Crystal & System & Theory & Remark & Result \\
\hline
low-density amorphous InGaZnO$_4$ (5.24 g/cm³) & In atom (with a share of the trapped electrons; neighbours O at 2.14, 2.18, 2.22 and 2.47 Å; nearest metal In at 2.93 Å; 1.75 Å from the defect) at an O vacancy (charge 0; the missing O was bonded to 2 In and 1 Zn; nearest metals In at 1.6 Å, In at 1.7 Å, Zn at 2.2 Å, Ga at 3.2 Å and Zn at 3.3 Å) & LAK on r2SCAN geometries & such values missed their lab check, which had only other elements; a learned potential made the glass & quadrupole coupling C_Q of ¹¹⁵In -196 MHz; field-gradient asymmetry η 0.79 \\
amorphous In-Ga-Zn oxide (In:Ga:Zn = 5:1:3) & In atom (bonded to 6 O at 2.13 to 2.27 Å) (the higher in coupling of 2 such), defect-free, quenched sample 2 & LAK on r2SCAN geometries & such values missed their lab check, which had only other elements; a learned potential made the glass & quadrupole coupling C_Q of ¹¹⁵In 123 MHz \\
a-InGaZnO (In:Ga:Zn = 2:1:1) & In atom (neighbours O at 2.05, 2.07, 2.19, 2.19 and 2.35 Å; nearest metal In at 3.21 Å; 2.08 Å from the defect) at an O vacancy (charge +2; the missing O was bonded to 1 In and 2 Ga; nearest metals In at 2.1 Å, Ga at 2.6 Å, Ga at 2.7 Å, Zn at 3.2 Å and In at 3.3 Å) & r2SCAN & such values missed their lab check, which had only other elements; a learned potential made the glass & quadrupole coupling C_Q of ¹¹⁵In -358 MHz; field-gradient asymmetry η 0.87 \\